r²SCAN predicts that the V_O + 2F defect close to the β-Ga₂O₃(2̄01)/amorphous Al₂O₃ interface (1.1 Å into the β-Ga2O3 from interface 1) (remark: one site in one model; includes a wider rearrangement of the stack; involves a charge at which the stack's own anions bond to each other; the same calculation in HSE06 missed its lab check) has a (+2/0) CTL referenced to the VBM of β-Ga₂O₃ of 1.18 eV. r2SCAN-D4/SMD//B3LYP-D4 gives the aqueous cleavage of the Zn-S bond of Zn(OH)(H2O)2-SH (a cluster model of ZnS) by HBr (3 further explicit waters, etchant at 1 mol/L, its parts already together, direct path with no adduct) (remark: this method missed its lab check; the change with temperature is unreliable; the metal has fewer neighbors than in many solids, so may react far more easily than its film; the metal may hold too few waters; ωB97M-V's barriers on metals are below measured ones) a decadic logarithm of the Eyring–Polanyi rate per bond in s⁻¹ at 80 °C with the pre-formed etchant complex at 1 mol dm⁻³ of 3.7. binary-encounter-Bethe (BEB) theory on G0W0 levels//ωB97X-D3(BJ) predicts that gaseous GeFBr3 (name: tribromofluorogermane) (remark: not checked against measurements) has a total electron impact ionisation cross-section at 100 eV of 15.0 Å², a total electron impact ionisation cross-section at 200 eV of 11.5 Å², a total electron impact ionisation cross-section at 500 eV of 6.64 Å² and a total electron impact ionisation cross-section at 1000 eV of 3.99 Å². ωB97M-V/C-PCM//B3LYP-D4 gives H₃PO₄(aq) cleavage of the Si-O linkage in Si(OH)₃-OAl(OH)₃⁻, a cluster representing Al silicate (3 further explicit waters, etchant at 1 mol/L, an alternative to the lowest path found, associative path) (remark: this method missed its lab check; the metal has fewer neighbors than in many solids, so may react far more easily than its film; the metal may hold too few waters; forms with a further bridge, which can be much lower, were left out) an activation free energy at 25 °C (largest rise from the reactants or any earlier minimum) of 80.2 kJ mol⁻¹. GGA-PBEsol predicts that layered hexagonal (held flat) AlN with Be on 8.33% of the cation sites and Ge on 8.33% of the cation sites (stress-free, one quasi-random Al40Be4Ge4N48 cell) (remark: not checked against measurements) has an a of 3.262 Å and a c-axis lattice parameter of 4.218 Å. r2SCAN+rVV10 predicts that the band of the skeletal bend at C bonded to O and Ru (mixed with the skeletal bend at Ru bonded to seven C and O; skeletal bend at CH bonded to two C and Ru; the highest in wavenumber of 3 such; 2 modes per cell) at the reacting site after the step O-H* + RuCpEt(CO)2 → O-Ru(C5H5)(CO)2* + C2H6 on (101) surface of α-cristobalite SiO₂ with 4.9 Q³ silanols/nm² (1.6 nm² cell) (remark: not checked against measurements; the product may have lower forms) has an out-of-plane IR intensity per cell of 20 km/mol. r²SCAN predicts that an extra S atom in amorphous TiN (in one cell, at the most stable site, with nearby atoms Ti 2.39, Ti 2.50, Ti 2.53, Ti 2.55, Ti 2.62, Ti 2.71 Å away) (remark: a most stable site has a host atom moved to another place, and a lower one may have been missed; a learned potential made the glass) has a frequency of the lowest of three localized S vibrations with the host held fixed of 238 cm^-1, a frozen-host S vibrational frequency ν_2 (second of three in ascending order) of 299 cm^-1 and a ν_max of the three S modes (host fixed) of 343 cm^-1. rev-vdW-DF2 gives the reaction SiHCl3* → SiCl3* + H* on Si-terminated C54-TiSi2(111) precovered with 8.8 Br per nm² (1.36 nm² cell) (remark: this method missed its lab check on clean surfaces' barriers; the surface itself rearranges; the layer has a lower arrangement that the search missed; the search may have missed a lower arrangement of the layer; may include a further rebuilding of the surface; the layer is metastable) a barrier height from the adsorbed reactant to the transition state of 1.59 eV.